isolated Mo adatom on Cu(111) with 25% Co in the top layer by DFT (PBEsol) (remark: functionals disagree on its spin; the added element's arrangement is assumed) -> shortest distance to an Cu atom at the transition state of the lowest-barrier hop 2.48 angstrom, saddle-point height over the outermost atom of the clean surface, lowest-energy hopping path 1.93 angstrom, Bader charge at the saddle point for the most favorable hop 0.41 e, adatom spin moment magnitude (Hirshfeld) at the lowest-barrier hopping saddle point 3.64 μB
aqueous cleavage of the Si-O bond of Si(OSiH3)2(CH3)-OSiH3 (a cluster model of a low-k organosilicate) by water (helped by acetic acid), plus 3 explicit H2O, etchant conc. 1 M, proceeding associatively on a path other than the lowest found by PBE0-D3(BJ)/SMD//B3LYP-D4 (remark: this method missed its lab check) -> ΔG‡ at 25 °C (maximum rise in G from the reactants or any prior minimum) 100.9 kJ/mol
SiH3CH3* → SiH2CH3* + H* reaction on tmm-precovered (2.1 tmm/nm²) RuSi(110) of CsCl type with Ru/Si termination, 0.97 nm² cell, tmm: trimethylenemethane by rev-vdW-DF2 (remark: this method missed its lab check on clean surfaces' barriers) -> transition-state energy relative to the separately adsorbed products 0.59 eV, apparent activation energy relative to the gas-phase reactant -1.09 eV, ΔE_TS relative to the clean surface (gas-phase reference for both) 0.20 eV
HfO2 (amorphous, 6.7 surface OH per nm²), Si atom (bonded to 3 H and N) of intact adsorbed SiH3(NEt2), coverage 0.84 × 10¹⁴ cm⁻² by PBEsol ΔSCF on r2SCAN+rVV10 geometries (remark: not checked against measurements; one small patch, and a learned potential made the glass) -> core-level Si 2p3/2 binding-energy shift (relative to Si bonded to 3 H and N in gaseous SiH3(NEt2)) -0.93 eV
bare, unpassivated (110) GaAs, O atom (bonded to Ga and As of the surface; accepting an H bond from O) of reacted H2O2 (split into H2O (on Ga) and O (on As and Ga)), coverage 0.74 × 10¹⁴ cm⁻² by r2SCAN+rVV10 (remark: other products may be lower) -> distance from adsorbate O to the bonded surface Ga atom 1.82 angstrom, distance from adsorbate O to the bonded surface As atom 1.87 angstrom, H···A hydrogen-bond length (accepted from O) 1.66 angstrom, height relative to the topmost heavy atom of the surface before adsorption 0.5 angstrom
Al on P's site in free-standing monolayer phosphorene by dielectric-dependent range-separated hybrid r2SCAN (remark: such values missed their lab check) -> (0/−) thermodynamic transition level above the valence band edge 1.90 eV, (0/−) thermodynamic transition level below the conduction band edge 0.25 eV, absolute (0/-1) transition level (vacuum level = 0) -3.86 eV
gas-phase dissociation GeF(hmds)⁻ → Ge(hmds) + F⁻, hmds: bis(trimethylsilyl)amido by ωB97M-V//ωB97X-D3(BJ) (remark: not checked against measurements) -> E_diss at 0 K 2.89 eV
pre-reaction complex for the gas-phase abstraction reaction GaF3 + SiCl3 → GaF2 + SiCl3F, S = 1/2 by PBE0-D3(BJ)//ωB97X-D3(BJ) (remark: not checked against measurements) -> H_rel (298 K, separated reactants as zero) -49.2 kJ/mol
amorphous AlN network, reaction Al-N + H2S → Al-SH + H-N of one molecule with one Al-N bond, one reaction site selected for a low transition state, bond length 1.84 Å, 4 N on the attacked Al, 4 Al on the leaving N, angles to that bond at N of 87°, 119° and 125° by rev-vdW-DF2 on r2SCAN+rVV10 geometries (remark: barely checked against measurements; a learned potential made the glass; other bonds change too; probably about 0.2 eV too low, to judge by coupled cluster on molecules; the search is unsure in glasses with a metal; the attacked bond doesn't fully break) -> transition-state energy relative to the gas-phase molecule and pristine glass 1.95 eV, E_a (from the molecule's lowest state next to the bond) 0.70 eV
TaSi2 in P6222, O bound to the Si vacancy by PBEsol on rescaled r2SCAN geometries (remark: not checked against measurements) -> log10 of the vacancy-to-host-atom ratio at which half of the oxygen is trapped at 100 °C -23.9, log10 of the vacancy-to-host-atom ratio at which half of the oxygen is trapped at 400 °C -13.4, log10 of the vacancy-to-host-atom ratio at which half of the oxygen is trapped at 800 °C -8.5
isolated Nb atom adsorbed on Si(111) capped by a full monolayer of CH3, one per top Si atom, without surface reaction by rev-vdW-DF2 (remark: the same calculation in r2SCAN+rVV10 missed its lab check; an atom lies within the surface; the program warned about an electronic state) -> E_b = E_slab + E_atom − E_slab+atom 3.27 eV
C in Fd-3m, complex formed by interstitial H and S at a substitutional site (H_i–S_C), lowest-energy configuration for each charge state by hybrid DFT (HSE06) -> lowest eigenvalue of the elastic dipole tensor in charge state +1, with the Fermi level at the VBM (positive for lattice expansion) 19.4 eV, intermediate principal value of the elastic dipole tensor (positive = expansive) for charge state +1, Fermi level at the VBM 33.5 eV, P_1 in the +1 charge state for E_F = E_v (elastic dipole principal values ordered P_1 ≥ P_2 ≥ P_3, positive for dilatation of the crystal) 33.5 eV
amorphous GeS2 network, reaction Ge-S + HBr → Ge-Br + H-S of one molecule with one Ge-S bond, single 2.21 Å bond picked for low TS energy, attacked Ge 4-fold coordinated by S, leaving S 2-fold coordinated by Ge, bond angle at that S 99° by rev-vdW-DF2 on r2SCAN+rVV10 geometries (remark: not checked against measurements; a learned potential made the glass) -> insertion energy of the intact molecule from the gas phase to a site beside the bond in the empty glass -0.47 eV
a-InGaO (In:Ga = 3:1), O atom (bonded to 3 In and 1 Ga at 1.89 to 2.37 Å), undefected host, quenched structure no. 7 by DFT (r2SCAN) (remark: such values missed their lab check; a learned potential made the glass) -> C_Q (e²qQ/h) of ¹⁷O 4.08 MHz, η (EFG) 0.54
amorphous HfO2 on amorphous SiO2, Hf atom (bonded to 6 O at 1.98 to 2.13 Å; 3.5 Å from the defect's centre; 3.4 Å into the amorphous HfO2 from the interface) at interstitial H (charge +1; 5.8 Å into the amorphous HfO2 from the interface) in a stack by r2SCAN ΔSCF on HSE06 geometries (remark: atoms' shifts narrowly missed their lab check; one small model of the interface; the frozen core made Hf's shifts 21% too large in test molecules) -> ΔBE(Hf 4f) vs. the interior mean of defect-free amorphous HfO2 0.01 eV
the aqueous cleavage of the Si-Si bond of SiF3-SiF3 (a cluster model of silicon) by OH⁻, 3 further explicit waters, etchant at 1 mol/L, associative path by ωB97M-V/SMD//B3LYP-D4 (remark: this method missed its lab check; the vibrations don't confirm a saddle) -> ΔG(TS3, Si–O formation) vs. separated reactants at 25 °C -89.4 kJ/mol
bare Al(111), ordered monolayer of the phosphonic acid C11H23O3P (R-PO(OH)2 → RPO3H* + ½ H2, R = undec-10-enyl), 4.84 molecules per nm², 1 per cell by rev-vdW-DF2 (remark: this kind of calculation missed its lab check) -> height of the monolayer's topmost atom above that of the uncoated surface, excluding hydrogen atoms 14.8 angstrom
Ta2Si in I4/mcm, free-standing (100) slab, 0.72 nm thick,, 7 atomic layers, Si-terminated on both sides, T = 300 K, transport along [001] by DFT (r2SCAN) (remark: not checked against measurements) -> ballistic conductance per unit width 7.83 G₀/nm, G_ballistic/A 0.843 ×10¹⁵ S/m², ballistic conductance per unit area relative to bulk 1.63, σ/σ_bulk in the constant relaxation time approximation with τ = τ_bulk 1.75
a single Ni adatom on V(110) by RPBE (remark: the same calculation in r2SCAN+rVV10 missed its lab check on metal adatoms; the slab's magnetism may be an artefact) -> adatom adsorption energy, E_ads = E(slab+atom) − E(slab) − E(atom) -4.378 eV
a-InGaO (In:Ga = 2:1), Ga atom (neighbours O at 1.90, 1.95, 1.97, 2.00, 2.14 and 2.22 Å; nearest metal Ga at 2.89 Å; 2.63 Å from the defect) at interstitial H (charge +1; as a hydroxyl; nearest metals In at 2.6 Å, Ga at 2.6 Å, In at 2.7 Å, In at 2.8 Å and In at 3.5 Å) by HSE06 on r2SCAN geometries (remark: such values missed their lab check; a learned potential made the glass) -> ⁷¹Ga quadrupole coupling constant (C_Q) 27.8 MHz, η (EFG) 0.13
rutile SnO2, As atom occupying an O lattice site (As_O), 1E20 defects/cm3 of charge +5, As shifted off its lattice site (interstitial-like, adjacent vacancy), no phonon scattering by carriers, direction-averaged by r2SCAN + T-matrix and Boltzmann transport (remark: this method missed its lab check on dopants that give free carriers; the defect's scattering is probably a little low; its structure depends on the supercell's size) -> phonon thermal conductivity k_ph at 300 K for a Casimir length of 20 nm 7.10 W/(m K), phonon thermal conductivity k_ph at 300 K for a Casimir length of 100 nm 10.2 W/(m K), phonon thermal conductivity k_ph at 300 K for a Casimir length of 1000 nm 14.2 W/(m K)
gas-phase dissociation La(NH2)(NMe2)2⁺ → La(NMe2)2 + NH2⁺ by ωB97M-V//ωB97X-D3(BJ) (remark: not checked against measurements) -> E_diss at 0 K 8.52 eV
Ru(dmbd)(CO)3 adsorbed on Ru(0001) precovered with 7.5 CO per nm², 1.59 nm² cell, dmbd: 2,3-dimethylbutadiene by optB88-vdW//rev-vdW-DF2 (remark: the same calculation in rev-vdW-DF2 missed its lab check on clean surfaces; a ligand is bound by another atom than usual; an adsorbed state may be short-lived) -> shift in adsorption energy vs. the clean surface (positive if weaker) 0.53 eV
α-SiO2 (cristobalite) (101) functionalized with 4.9 NH2 groups per nm², etch step (*O)3SiF + HF(g) + HF(g) → (*O)2SiF2 + *OH + HF(g) (HF breaking the Si-O back bond, with a second HF as the proton's relay), 1.63 nm² slab model by rev-vdW-DF2//r2SCAN+rVV10 (remark: r2SCAN+rVV10 missed its lab check on barriers; the surface is metastable, as it has a lower form) -> activation energy from the adsorbed state 1.33 eV, ΔE‡ measured from the separated reactants 0.03 eV, E_a,rev (from adsorbed products) 0.28 eV
aqueous Si-Br bond hydrolysis in the halogen-etched Si model cluster Si(SiH3)3-Br, direct mechanism in pure water, no adduct, 4 extra explicit H2O, alternative to the lowest-energy path found by ωB97M-V/SMD//B3LYP-D4 (remark: this method missed its lab check; rough, as a constrained structure stands in for a saddle) -> ΔG‡ at 25 °C (maximum rise in G from the reactants or any prior minimum) 33.4 kJ/mol
SiBr3N(CH3)2 adsorbed on Mo/Si-terminated tetragonal MoSi2(110) by rev-vdW-DF2 (remark: this method missed its lab check; an adsorbate has partly split) -> ΔE_ads (negative for stable adsorption) -2.28 eV, formation energy against CH4(g), NH3(g), SiH4(g), HBr(g) and H2(g) -3.23 eV
decomposition of SiCl4* to SiCl3* + Cl* over silicon-terminated Mo3Si(110) with preadsorbed iodine (5.9 atoms/nm²), lateral cell area: 1.35 nm² by r2SCAN+rVV10//rev-vdW-DF2 (remark: the same calculation in rev-vdW-DF2 missed its lab check on clean surfaces' barriers; the layer rearranges into a higher form than its reference, and a lower one may exist; DFT didn't follow the whole path) -> E_TS − E_IS, with the adsorbed reactant as initial state 2.90 eV, apparent activation energy relative to the gas-phase reactant 2.56 eV
PtAl2 in Fm-3m, Cl_i diffusion, stable configuration: substitutional Cl on the Pt sublattice plus the ejected Pt atom by r2SCAN + harmonic transition-state theory (remark: not checked against measurements; the lowest interstitial has a host atom off its site, which may take a high barrier to reach; in the undisturbed crystal it would dissolve less, bind to vacancies much more strongly and perhaps move faster; an unconverged hop may be higher; reaching this path from the most stable site may cost more) -> common logarithm of the diffusion constant in m² s⁻¹ at 100 °C -37.5, common logarithm of the diffusion constant in m² s⁻¹ at 400 °C -24.0, common logarithm of the diffusion constant in m² s⁻¹ at 800 °C -17.7, activation energy for diffusion from the Arrhenius slope at 400 °C 2.25 eV, common logarithm of the diffusion frequency factor D₀ in m²/s at 400 °C -7.1
metal-ferroelectric-metal stack of (001)-oriented P4mm PbZr0.5Ti0.5O3 and V(001) electrodes at zero bias, 17 cation planes thick, ending in (Zr,Ti)O2, ordered alloy, bcc V strained to fit the film, abrupt single-domain model by RPBE on r2SCAN+rVV10 geometries (remark: the same calculation in r2SCAN+rVV10 missed its lab check; the electrode is strained by up to 5.3%; carriers spilled into the film in r2SCAN+rVV10, so barriers and fields reflect a pinned band edge, not the interface; electrons in the film probably pin an interface's barrier; includes any change in the interface's bonding) -> ferroelectric modulation of the electron barrier height (polarisation away from minus towards the electrode) 0.23 eV
amorphous form of Ga2O3, Ga atom (neighbours O at 1.91, 1.91, 1.92 and 1.99 Å; H at 1.64 Å; nearest metal Ga at 2.75 Å; 1.64 Å from the defect) at an O vacancy with one H 2.6 Å away (charge -1; as H on metal; the missing O was bonded to 4 Ga; the metals nearest to the vacant site are Ga at 1.5 Å, Ga at 1.8 Å, Ga at 2.3 Å, Ga at 2.3 Å and Ga at 3.3 Å) by HSE06 ΔSCF on r2SCAN geometries (remark: not checked against measurements; a learned potential made the glass; metals trap two of the electrons; without the cell's charged background, about 0.2 eV higher per unit of positive charge) -> Ga 2p core-level shift (CLS) from the mean Ga binding energy in the pristine film -0.28 eV
HF2⁻-induced Ge–Ge cleavage of Ge(GeH3)(OH)2-GeH3 in water (cluster model for Ge), associative attack at 1 molar etchant, with 3 more water molecules included explicitly by ωB97M-V/C-PCM//B3LYP-D4 (remark: this method missed its lab check; ωB97M-V's barriers for Ge and SiGe are far above those from measured etch rates) -> ΔG‡ at 25 °C (maximum rise in G from the reactants or any prior minimum) 108.3 kJ/mol, log10 of the Eyring rate constant per bond (s⁻¹) at 25 °C and 1 M etchant -6.2
oxygen vacancy with incorporated sulfur near the interface between amorphous Al2O3 and the amorphous InGaZnO4 beneath it, depth in a-Al2O3 = 5.1 Å, relative to interface 1 by DFT (r2SCAN) (remark: one site in one model; one charge is only metastable; the glass itself may hold the carrier; the passivant doesn't stay bonded at the defect; the defect moves or rebonds away from this site; includes a wider rearrangement of the stack; the same calculation in HSE06 missed its lab check) -> (+5/+4) charge transition level above the VBM of amorphous InGaZnO4 -0.48 eV